[harmonic transition-state theory on RPBE//rev-vdW-DF2] Ta(CH₃O)₃(NH₃)* → Ta(CH₃O)₃* + NH₃* on TaN(10-11) (ε phase, N-term.): base-10 logarithm of the forward reaction rate constant in s⁻¹ at 200 °C = 5.9, base-10 logarithm of the forward reaction rate constant in s⁻¹ at 300 °C = 7.3, base-10 logarithm of the forward reaction rate constant in s⁻¹ at 400 °C = 8.3, log10 of the reverse rate constant in s⁻¹ at 300 °C, per site at unit coverages = -4.9